Calculations on Cd4Br3Cl5 (Pm) with DFT (LDA) yield an enthalpy of formation of -1.42 eV/atom.
Calculations on Li₃NbTe₄ (#215) with PET-MAD-S 1.6 (machine-learned potential) yield an enthalpy of formation of -0.82 eV/atom.